Within r²SCAN+rVV10, the band of the Si-O stretch of OH bonded to Si (mixed with the motion of the slab's own bonds; bend of CH bonded to two C and Ir; one mode per cell) at the reacting site after the step O-H* + Ir(MeCp)(chd) → O-Ir(chd)* + MeCpH (chd = 1,3-cyclohexadiene) on α-cristobalite SiO2(101) with 4.9 single silanols per nm² (1.6 nm² cell) (remark: not checked against measurements; the product may have lower forms) is found to have an out-of-plane IR intensity per cell of 2.5 km/mol.
V_O near the Al2SiO5/GaN(0001) interface (4.0 Angstrom into the amorphous Al2SiO5 layer from interface 1, the Ga-face (0001) GaN/Al2SiO5 interface, site bonded to 2 Al, 1 Si) was studied in hybrid DFT (HSE06) (remark: one site in one model; a nearby site is lower; a lower state of another sort isn't counted; includes a wider rearrangement of the stack; a lower structure may be missing; this method missed its lab check; includes rebonding), where its mass-weighted distortion ΔQ (+2/0) equals 20.4 amu^½ Å.
the reaction Hf(MeCp)2* → Hf(cyclo[C(CH2)CHCHCHCH])(MeCp)* + H* on Si-terminated HfSi(210) (axes b < c < a) was studied in harmonic transition-state theory on optB88-vdW//rev-vdW-DF2 (remark: the same calculation in rev-vdW-DF2 missed its lab check on barriers; the barrier may be too low, as DFT didn't follow the whole path), where its log10(kf/s⁻¹) at 200 °C equals 3.9, its log10(kf/s⁻¹) at 300 °C equals 5.5 and its log10(kf/s⁻¹) at 400 °C equals 6.6.
solid Cr(C8H10O2)(CO)3 (C8H10O2 has SMILES COc1cccc(OC)c1) (molecular crystal, space group Pnma, Z = 8) was studied in r²SCAN-D4//rev-vdW-DF2 (remark: the same calculation in rev-vdW-DF2 missed its lab check on differences between like compounds; the volume may be wrong, to judge by measurements), where its ΔE_sub (static, no vibrations) equals 120.1 kJ mol⁻¹, its molar enthalpy of sublimation at T = 298 K equals 114.3 kJ mol⁻¹ and its D4 dispersion contribution to the static sublimation energy equals 59.7 kJ mol⁻¹.
The reaction NH3(g) + CH3* → NH2* + CH4(g) (exchange with a surface group; the molecule's H atom bonds to the surface group's C atom, and the rest of the molecule stays on the surface) at a surface In atom on otherwise clean InN(11-20) surface (H* on an N next to the site, 1.40 nm² cell) was studied in ωB97M-V//r²SCAN+rVV10 (remark: not checked against measurements), where its adsorption energy of the reactant before it reacts (negative values mean binding) equals -1.61 eV, its energy of the separated products relative to the separated reactants equals 0.02 eV, its pre-desorption reaction energy, from separated reactants to adsorbed products equals -0.20 eV and its desorption energy E_des (gaseous product) equals 0.22 eV.
A surface Hf atom (bonded to 6 O, and to O of the adsorbate; 1.0 Å below the adsorbate-free surface's top heavy atom) beside intact adsorbed hexafluoroacetylacetone (enol) on surface-hydroxylated m-HfO2(001) (7.6 OH_br/nm²) (adsorption density 0.95 nm⁻²) was studied in r²SCAN+rVV10 (remark: at best metastable, as a reacted form is lower), where its min. Hf-O bond distance equals 1.99 Å, its longest Hf–O bond length equals 2.34 Å and its distance from surface Hf to the bonded O atom of the adsorbate equals 2.18 Å.
cubic SrTiO3 (Pm-3m) with Zr at 3.7% of the Ti positions and a dopant density of 6.2 × 10²⁰ /cm³ (periodic dopants in charge state q = 0, undoped lattice parameters from r2SCAN, w/o SOC) was studied in TASK on r²SCAN geometries (remark: not checked against measurements), where its computed band gap of the pristine host equals 2.708 eV.
One impact of a neutral 15 eV Ar atom on Mo(110)-(2×1)-O, 0.5 ML O in threefold hollow sites (incident along the normal, on a line that passes 0.97 Å from Mo 0.1 Å below the top and 1.70 Å from Mo at the top, slab at 0 K, at the moment of the greatest force on the projectile) was studied in r²SCAN molecular dynamics (remark: one trajectory, not a mean), where its force felt by the impacting particle equals 28.0 eV/Å, its distance between the projectile and the nearest Mo atom equals 1.77 Å, its depth of the impinging particle referenced to the topmost atom of the host (positive downwards) equals -1.22 Å and its projectile's kinetic energy equals 3.23 eV.
Within HSE06 ΔSCF on r²SCAN geometries, a Ga atom (neighbours O at 1.83, 1.88 and 1.89 Å; H at 1.62 Å; nearest metal Zn at 2.82 Å; 1.62 Å from the defect) at an O vacancy holding one H (charge -1; as H on metal; the missing O was bonded to 1 Ga and 3 Zn; nearest metals Ga at 1.8 Å, Zn at 2.1 Å, Zn at 2.2 Å, Zn at 2.8 Å and Zn at 3.2 Å) in amorphous GaZnO_x (Ga/Zn = 1/2) (remark: not checked against measurements; a learned potential made the glass; metals trap two of the electrons, and in HSE06 such forms are almost never as stable as charge +1; without the cell's charged background, about 0.2 eV higher per unit of positive charge) is found to have a gallium 2p core-level binding energy minus its mean value in the film without defects of 0.21 eV.
Within HSE06 on r²SCAN geometries, an O atom (bonded to 4 In; 3.19 Å from the defect) at interstitial H (charge -1; as H on metal; nearest metals In at 1.8 Å, In at 3.1 Å, In at 3.4 Å, In at 3.5 Å and In at 3.5 Å) in amorphous In-Ga-Zn oxide (In:Ga:Zn = 4:1:1) (remark: such values missed their lab check; a learned potential made the glass; usually not the lowest form at this charge; the sign means little, as η is near 1) is found to have a NQCC C_Q for ¹⁷O of -2.87 MHz.
Within r²SCAN with half a core hole, an O atom (neighbours Ga at 1.85 Å (which has 4 O), Ga at 1.88 Å (4 O), In at 2.20 Å (6 O)) in low-density non-crystalline InGaZnO4 (mass density 4.75 g/cm³) (no defects, quench #6, broadening = 1 eV, energy calibrated to expt. ZnO peak) (remark: not checked against measurements; a learned potential made the glass) is found to have an O K-edge σ_abs at peak 1 of 2 of 1.21 Mb and an oxygen K-edge photoabsorption cross section at peak 2 of 2 of 1.14 Mb.
the elementary step CH2* + O* → CH* + OH* on Rh(100) was studied in harmonic transition-state theory on rev-vdW-DF2 (remark: this method missed its lab check on barriers), where its log10(kf/s⁻¹) at 200 °C, per site at unit coverages equals 3.9, its log10(kf/s⁻¹) at 300 °C, per site at unit coverages equals 5.3, its log10(kf/s⁻¹) at 400 °C, per site at unit coverages equals 6.4 and its log10 of the reverse rate constant in s⁻¹ at 300 °C, per site at unit coverages equals -0.6.